According to r2SCAN+SOC, Zr₃MoC₂N₂(010) surface (Cm) (d_slab = 8.0 Å) has a work function of 3.03 eV.
According to DFT (LDA), a (100) surface slab of FeIr₂Pt (approximately 8 Å thick, with Mn on the outermost Fe sites) has a work function of 5.23 eV.
According to DFT-r2SCAN, Y₂SiSe(112̄0) surface (R3̄m) (d_slab = 10.1 Å) has a work function of 3.72 eV.
At the DFT-r2SCAN level, RuPt₈(110) surface (I4/mmm) (d_slab = 5.9 Å) shows a work function of 5.65 eV.
According to DFT-HSE06, Mn₃Fe₄Co₂Ni(110) surface (Pmmm) (d_slab = 4.0 Å) (remark: doubtful) has a work function of 4.58 eV.
At the DFT (LDA) level, RuPt(112̄0) surface (R3̄m) (d_slab = 8.1 Å) shows a work function of 5.35 eV.
At the DFT-r2SCAN level, the (11-20) surface of Mo2Ru3Ni (P3m1) (6.8 Å film) shows a work function of 4.22 eV.
According to DFT-PBEsol, SrNi₂Ge₂(101) surface (I4/mmm) (d_slab = 7.6 Å) has a work function of 4.32 eV.
At the DFT-HSE06 level, Ru₂Si(010) surface (Pnma) (d_slab = 6.0 Å) shows a work function of 4.81 eV.
According to DFT-PBEsol, the (100) surface of SrAuCuGe2 (I-4m2) (8.7 Å film) has a work function of 4.02 eV.
According to DFT-HSE06, Ti₂Co₃Si(101̄0) surface (P6₃/mmc) (d_slab = 8.3 Å) has a work function of 4.05 eV.
At the DFT-HSE06 level, the (100) surface of Pd7InSb2 (I4/mmm) (6.0 Å film) shows a work function of 4.43 eV.